Computed values

PET-OMat-S (machine-learned potential) gives ordered W0.5Mo0.5N (P-3m1) a single-crystal elastic constant C44 of 278.8 GPa.

SevenNet-l3i5 (machine-learned potential) gives Pt4CuAl10 (I4/mmm) a single-crystal elastic constant C44 of 21.42 GPa.